Simulation summary

According to a mean-field microkinetic model on optB88-vdW//rev-vdW-DF2 (worse than guessing on published processes), two-step ruthenium thermal ALD on a Ru(0001) substrate with a (p-cymene)Ru(TMM)–CH₃OH pulse sequence (doses: 10 Pa for 2 s then 100 Pa for 10 s, with 5 s purges, cymene: p-cymene, tmm: trimethylenemethane) (remark: this model missed its lab check; the model has no sink for the precursor's carbon, so any that stays limits growth; no growth of Ru, with solid C favoured; that may be false, as this functional puts deposition too far uphill) has a net number of Ru atoms deposited per unit area per cycle at 100 °C of 0.00 atoms/nm², a net number of Ru atoms deposited per unit area per cycle at 200 °C of 0.00 atoms/nm², a net number of Ru atoms deposited per unit area per cycle at 300 °C of 0.00 atoms/nm² and a net number of Ru atoms deposited per unit area per cycle at 400 °C of 0.00 atoms/nm².